Simulation summary

| Crystal | Symmetry | System | Method | Remark | Result |
|---|---|---|---|---|---|
| TiSn2O6 | P-31m | on the lattice of ZrSn2O6 | DFT-r2SCAN | - | bulk modulus B$_0$ 147 GPa |
| RbLiZnTe$_2$ | I-4m2, no. 119 | - | DFT-HSE06 | - | conduction-band effective mass 0.19 m_e |
| B$_2$In$_3$N$_4$P | I-4m2, no. 119 | - | GW (G0W0 from HSE06) | - | computed electronic band gap 0.9 eV |
| BeHgGe$_2$N$_4$ | C222, no. 21 | - | DFT-r2SCAN | doubtful | mean NN distance 1.776 Å; mean bond length between the Ge site and its 2 nearest neighbours 1.698 Å |
| In$_2$PbCl$_2$Br$_2$ | C2/m, no. 12 | -1.2% equibiaxial strain in (001) | TPSS | - | computed direct gap E$_g$,dir 1.899 eV |
| CeAs$_5$ | P2$_1$/m, no. 11 | at a pressure of 3 GPa | DFT-r2SCAN | doubtful | electron spin polarization in an energy window around E$_F$ 62.03 % |
| Lu$_4$PdPtAl$_2$ | Pmm2, no. 25 | - | PET-OMat-S (machine-learned potential) | - | heat of formation -0.8 eV atom⁻¹ |
| ordered Sc$_{0.6}$Ga$_{0.4}$N | I-4m2, no. 119 | -3.6% equibiaxial strain in (001) | DFT-r2SCAN | - | directional harmonic mean hole mass ⟨1/m$_h$*⟩⁻¹ 0.898 m_e; E(ε) − E(0) 22.41 meV/atom; half-trace of the in-plane stress tensor (compression negative) -7.796 GPa |